Calculated properties

| Compound | Symmetry | Theory | Result |
|---|---|---|---|
| KCeP4O12 | P21 | r2SCAN+U shifted to the HSE06 gap | direct absorption edge (α = 1 μm⁻¹) 6.84 eV; computed offset of the absorption onset above the band gap 1.97 eV; direct absorption edge (α = 10 μm⁻¹) 10.05 eV; direct absorption coefficient at 589 nm 0.00 per μm; ideal solar conversion efficiency of a 0.5 micron thick PV cell without phonon-assisted absorption 0.0 % |
| La2Mn2Ge2N | C2/m | DFT-r2SCAN | ρλ along the worst axis 179 ×10⁻¹⁶ Ω m² |